Computed values

Compound	Case	Theory	Remark	Piezoelectric constant d33 [pm/V]	Piezoelectric constant d31 [pm/V]	Piezoelectric constant d32 [pm/V]	Piezoelectric constant d15 [pm/V]	Piezoelectric constant d24 [pm/V]	Piezoelectric constant d33,f of a clamped film (along c) [pm/V]
polar orthorhombic (Pca21) HfO2 with Si on 3.12% of the cation sites and uncompensated vacancies on 1.56% of the O sites	stress-free, one quasi-random Hf31SiO63 cell, single domain, axis 1 the long one and 3 along the polarization as counted from fluorite	r2SCAN+rVV10	not checked against measurements	-2.7	-2.7	-1.2	-3.0	8.6	-3.85